First-principles data

Task: estimate the rVV10 result for Br2 La2 P1 (C2/m).
Answer: volume 32 Å³/atom

Task: estimate the PBEsol result for Ba2 Bi3 P1 Zn4 (C222) (ε_biax = +3% in the (001) plane).
Answer: volume 26 Å³/atom

Task: estimate the GW (G0W0@PBEsol) result for Br4 K2 Sn1 (C2/m).
Answer: theoretical smallest direct gap 4.001 eV

Q: What does r2SCAN give for Sc4Ga3N7 (R3m)?
A: The energy of formation is -1.3 eV/atom.

Task: estimate the LDA+SOC result for Pd5 Sn1 Y1 (P4/mmm).
Answer: density of states within about 0.2 eV of the Fermi level 0.193 states/eV per atom

Q: What does r2SCAN give for Cd1 Cs2 O4 Zr1 (I-4)?
A: The energy of formation is -2.3 eV/atom.

Q: What does PBEsol give for S1 Sc1 Ti1 (P4/nmm)?
A: The net moment is 0.1 μB/atom.

Task: estimate the HSE03 result for Au1 Cu1 Sc1 (Cmcm) (fixed ScNiCu cell).
Answer: theoretical band gap 0.0 eV

Task: estimate the PBEsol result for Bi1 Cs1 F6 K2 (R3) (P = 1.5 GPa) (remark: without LO-TO splitting).
Answer: top optical phonon 424 cm-1

Task: estimate the PBEsol result for half-Heusler TiIrSb (F-43m).
Answer: elastic constant C44 72.49 GPa, Poisson's ratio (Hill average) 0.328, longitudinal speed of sound in a polycrystal 4.984 km/s, transverse speed of sound in a polycrystal 2.520 km/s and elastic Debye temperature 315.4 K

Q: What does HSE06 give for Ge3 Si1 (P-4m2) (+3% axial strain along [001] at fixed cross-section)?
A: The theoretical smallest direct gap is 1.232 eV.

Task: estimate the PET-MAD-S 1.6 (machine-learned potential) result for Ga3 In1 Sb4 (P-4m2).
Answer: elastic constant C44 33.86 GPa, Poisson's ratio (Hill average) 0.263, Vickers hardness (empirical estimate) 3.927 GPa, longitudinal speed of sound in a polycrystal 3.820 km/s, transverse speed of sound in a polycrystal 2.167 km/s and elastic Debye temperature 229.8 K

Task: estimate the r2SCAN result for Hg2 Se1 Te2 Zn1 (I-4m2).
Answer: lattice constant a 4.448 Å, lattice constant c 18.88 Å, density 7.120 g/cm³ and mean distance to the nearest neighbour 2.679 Å

Q: What does r2SCAN give for Al1 Nb1 (Fd-3m) (fixed WAl cell)?
A: The mean distance to the nearest neighbour is 2.693 Å and the mean distance from the Nb site to its 8 nearest neighbours is 2.693 Å.

Task: estimate the PBEsol result for Ge1 Si2 (Imma) (ε_biax = -1% in the (001) plane).
Answer: volume 21 Å³/atom

Task: estimate the HSE06 result for Si1 Y1 (Cmcm) (fixed LuSi cell) (remark: without LO-TO splitting).
Answer: top optical phonon 389 cm-1

Task: estimate the r2SCAN result for Ba1 H2 Pd1 (R-3m).
Answer: volume 20 Å³/atom

Q: What does HSE06 give for Al3 Pt1 Ti2 (R-3m)?
A: The bulk modulus is 152 GPa.

Task: estimate the PBEsol result for Ag4 Ca1 P2 (Cmmm) (ε_biax = -1.6% in the (001) plane).
Answer: volume 17 Å³/atom

When BeTe (F-43m) is measured, the band gap is 2.8 eV.
Task: estimate the HSE06 result for BeTe (F-43m).
Answer: theoretical band gap 2.7 eV

Task: estimate the r2SCAN result for Al1 Hf1 Ir1 Sr1 (F-43m).
Answer: density 10.53 g/cm³, mean distance to the nearest neighbour 2.919 Å, lattice constant a 6.740 Å and mean distance from the Sr site to its 8 nearest neighbours 2.919 Å

Task: estimate the r²SCAN+D3(BJ) result for Ti3TeO5 (P31m).
Answer: lowest optical phonon at the zone centre (negative if imaginary) 90.20 cm⁻¹

Q: What does r2SCAN give for ZnO2 (Pa-3) (+1% biaxial strain in the (110) plane)?
A: The volume is 10 Å³/atom.

Q: What does r2SCAN give for Cs1 K1 Mg2 P2 (P4mm)?
A: The volume is 28 Å³/atom.

Q: What does SevenNet-l3i5 (machine-learned potential) give for F1 Li3 O4 S1 (P-43m)?
A: The energy of formation is -2.1 eV/atom.

Q: What does rVV10 give for F2 La1 S2 Sb1 (Pmn2_1)?
A: The mean electron mass is 0.56 m_e.

Task: estimate the PBEsol result for Cd4 Hg1 Se6 Zn1 (Cm).
Answer: volume 27 Å³/atom

Q: What does MACE-MPA-0 (machine-learned potential) give for Ca2 In4 Ni1 Pt1 (Amm2)?
A: The energy of formation is -0.5 eV/atom.

Q: What does r2SCAN give for B2 Mg1 O4 (C2/c) (remark: doubtful)?
A: The hole mass (harmonic mean over directions) is 3.546 m_e.

Task: estimate the r2SCAN result for Cs4TlF5 (I4) (remark: doubtful: two programs disagree under PBEsol).
Answer: mean electron mass 1.60 m_e

Q: What does r2SCAN give for Br6 Sc1 Sn1 Tl1 (P312) (under uniaxial strain of +0.75% in the [1-100] direction)?
A: The volume is 36 Å³/atom.

Task: estimate the HSE06 result for RaAuSF (P4/nmm).
Answer: volume 22 Å³/atom